scalar-relativistic r2SCAN run on nitrogen–gold neutral-atom pair in isolation, lowest electronic state found, the interaction energy over the bare nuclei's repulsion (remark: not checked against measurements) finished: screening function (1.8 Å apart) = -0.000512
scalar-relativistic r2SCAN run on magnesium–cobalt neutral-atom pair in isolation, lowest electronic state found, the interaction energy over the bare nuclei's repulsion (remark: not checked against measurements; r2SCAN's free Co atom has a configuration that isn't the lowest in CCSD(T)) finished: screening function (1.4 Å apart) = 0.00275, screening function (1.5 Å apart) = 0.00195, screening function (1.6 Å apart) = 0.00138, screening function (1.8 Å apart) = 0.000493, screening function (2 Å apart) = -5.82e-05, screening function (2.2 Å apart) = -0.000373
scalar-relativistic r2SCAN run on an isolated pair of neutral H and Cs atoms, lowest electronic state found, the interaction energy over the bare nuclei's repulsion (remark: not checked against measurements) finished: screening function (2 Å apart) = -0.00340
scalar-relativistic r2SCAN run on rubidium–barium neutral-atom pair in isolation, lowest electronic state found, the interaction energy over the bare nuclei's repulsion (remark: not checked against measurements) finished: screening function (3.75 Å apart) = -2.97e-06, screening function (4 Å apart) = -1.64e-05
scalar-relativistic r2SCAN run on an isolated pair of neutral H and Nb atoms, lowest electronic state found, the interaction energy over the bare nuclei's repulsion (remark: not checked against measurements) finished: screening function (1.2 Å apart) = 0.00233, screening function (1.3 Å apart) = -0.00105, screening function (1.4 Å apart) = -0.00361
scalar-relativistic r2SCAN run on arsenic–zirconium neutral-atom pair in isolation, lowest electronic state found, the interaction energy over the bare nuclei's repulsion (remark: not checked against measurements) finished: screening function (0.7 Å apart) = 0.0232, screening function (0.8 Å apart) = 0.0161, screening function (0.9 Å apart) = 0.0116
scalar-relativistic r2SCAN run on titanium–platinum neutral-atom pair in isolation, lowest electronic state found, the interaction energy over the bare nuclei's repulsion (remark: not checked against measurements; r2SCAN's free Ti atom has a configuration that isn't the lowest in CCSD(T); lacks spin-orbit coupling, which matters here) finished: screening function (1.6 Å apart) = 0.000129, screening function (1.8 Å apart) = -0.000227, screening function (2 Å apart) = -0.000379
scalar-relativistic r2SCAN run on zinc–zirconium neutral-atom pair in isolation, lowest electronic state found, the interaction energy over the bare nuclei's repulsion (remark: not checked against measurements; r2SCAN's free Zr atom has a configuration that isn't the lowest in CCSD(T)) finished: screening function (1 Å apart) = 0.00744, screening function (1.1 Å apart) = 0.00530, screening function (1.2 Å apart) = 0.00379, screening function (1.3 Å apart) = 0.00272, screening function (1.4 Å apart) = 0.00196, screening function (1.5 Å apart) = 0.00142